Calculated properties

Q: What does PBE+D3(BJ) give for Se8TaTi3 (space group P-3m1) (ε_biax = +1.2% in the (0001) plane)?
A: The theoretical VBM–CBM gap is 0.00 eV.

Task: estimate the PBE result for a two-dimensional structure of MoTaTe4.
Answer: mean nearest-neighbour (NN) spacing 2.755 Å, vertical distance between the top and bottom atoms 3.783 Å, cell parameter a 3.604 Å, b 6.240 Å and average Ta-site bond length (6 nearest neighbors) 2.797 Å

Task: estimate the PBE+D3(BJ) result for AlAsS2Se2 (space group P-4) (+2% uniaxial strain along [110]).
Answer: cell length c 8.381 Å, ρ 3.443 g/cm^3, mean nearest-neighbour (NN) spacing 2.289 Å, shortest Al–neighbor distance in the first coordination shell 2.277 Å, longest Al–neighbour distance in the first coordination sphere 2.418 Å and ⟨ε⊥⟩ -0.891 %

Q: What does PBEsol give for Ga2InN4Sc (space group Pm)?
A: The theoretical VBM–CBM gap is 1.44 eV.